{"formula": "Cu", "sg": "Fm-3m", "case": "adsorbed atomic P on the (100) surface, unreconstructed, with the step along [011], on the vicinal (9 -1 1) surface with terraces 11.4 Å wide, one P per 7.6 Å of step, with P at the step, bonded to 2 Cu of the step's foot, 2 Cu of the terrace and 1 Cu of the step's edge", "xc": "r²SCAN+rVV10 on rescaled PBEsol geometries", "remark": "not checked against measurements", "energy relative to the most stable terrace site [eV]": -0.09}